At the PBE0-D3(BJ) on r2SCAN+rVV10 geometries level, the reaction Si-O + CH3OH → Si-OCH3 + H-O of one molecule with one Si-O bond in porous organosilicate glass (SiCOH) with two methyl groups to three Si (modelled as Si27C18O45H54) (at one 1.61 Å bond picked for a low transition state, with the attacked Si bonded to 4 O, and the leaving O to 2 Si at an angle of 148° to the bond) (remark: the same calculation in r2SCAN+rVV10 missed its lab check on reaction energies; the glass is a bond-switching model) shows a ΔE_rxn (vs. free molecule + empty glass, negative = favourable) of -0.19 eV. According to optB88-vdW//rev-vdW-DF2, the surface step SiHOC(CH3)(CHC(CH3)(O))* → acac* + SiH* on the Co/Si-terminated CoSi2(110) surface (acac: acetylacetonate) (remark: not checked against measurements) has a reaction energy with each species adsorbed separately of -0.18 eV. At the rev-vdW-DF2//r2SCAN+rVV10 level, the ligand transfer F* + CF3COOH → CF3COO* + HF, which hands CF3COO to a top Li atom (originally bonded to 5 F) on LiF(100) slab (lateral cell area of 1.18 nm²) (remark: not checked against measurements; the ligand ends on another atom) shows an overall reaction energy, separated reactants to separated products of 0.34 eV. According to r2SCAN+rVV10, the reaction O-H* + Zr(NMe2)4 → O-Zr(NMe2)3* + HNMe2 (first ligand exchange) on 2×1-reconstructed silicon (100) surface with each dimer capped by one OH and one H, every OH at the same end along the row (periodic cell with a 1.18 nm² cross section) (remark: not checked against measurements; other bonds change too) has an overall reaction energy ΔE (isolated reactants → isolated products) of -1.62 eV, a reaction energy ΔE from non-interacting reactants to adsorbed products, desorption not included of -2.88 eV and an energy of desorption of the volatile reaction product of 1.27 eV.